Calculated properties

Zn4HgCdSe6 (space group P3m1) | PET-OMAD-S+D3(BJ) (machine-learned potential) | volume per atom 23.5 Å3/atom
Fe2Pd3Pt3 (space group Fmmm) | PBEsol | E_f -0.14 eV/atom